Computed values

Compound, Space group, System, Functional, Remark, Result
cubic YbPdBi(110) surface, F-43m, 11.7 Å thick, r2SCAN, -, mean nearest-neighbor separation 2.824 angstrom; vertical distance between the film's topmost and bottommost nuclei 9.626 angstrom; minimum distance between any two atoms 2.747 angstrom
monoclinic TlInSe(100) surface, C2/m, 16.2 Å thick, LDA, -, electronic density of states near the Fermi level (within about 0.2 eV) 0.133 states/eV per atom
Cu2Sb3, R-3c, "(10-10) surface, 8.1 Å film", HSE06, doubtful: it includes the strain energy of another functional's geometry, surface formation energy 0.44 J/m2
hexagonal MgZr4InC2, P-6m2, "Si replacing In, 1/4 substitution", HISS, -, electronic density of states near the Fermi level (within about 0.4 eV) 0.360 states/eV per atom
rhombohedral tribarium tungstate (Ba3WO6), R-3, -, PET-MAD-S 1.6+D3(BJ) (machine-learned potential), -, elastic stiffness c44 20.20 GPa; max. Γ phonon freq. (computed cell) 789.3 1/cm; Poisson's ratio (Hill) 0.376; v_L (polycrystal) 4.507 km/s; polycrystalline transverse sound velocity 2.009 km/s; Debye temperature from elastic constants 256.4 K
L12 VPd3, -, "Bi replacing vanadium, 1/8 substitution", AM05, not the ground state, electronic density of states near the Fermi level (within about 0.4 eV) 0.958 states/eV per atom; DOS spin polarization near E_F 65.57 %; total magnetization of the cell 8.823 Bohr magnetons; maximum site-projected spin moment 1.618 Bohr magnetons
orthorhombic CdHg2Zn2Se5(100) surface, Imm2, 6.2 Å thick, HISS, -, calculated energy band gap 1.98 eV
orthorhombic TaRh, Pmma, "W replacing Ta (site 1 of 2), 1/12 substitution", SOGGA, doubtful: it includes the strain energy of another functional's geometry, ΔE_sub 0.60 eV
HfAg, -, "film with its surfaces parallel to the (001) planes, t ≈ 13 Å, outermost Hf atoms replaced with Ti", HSE06, doubtful, electron work function 4.01 eV
Ag3MnF7, -, "(010) film, about 11 Å thick (on the ordered crystal's own axes)", PBEsol, -, conduction band minimum below the vacuum level 5.21 eV
Co2Ge3O8, C2/m, "(100) surface, 14.3 Å film", r2SCAN+rVV10, doubtful: it includes the strain energy of another functional's geometry, surface formation energy 0.91 J/m2
monoclinic Cu2HgGeS3Te(010) surface, Cm, 4.0 Å thick, HISS+SOC, -, calculated energy band gap 2.54 eV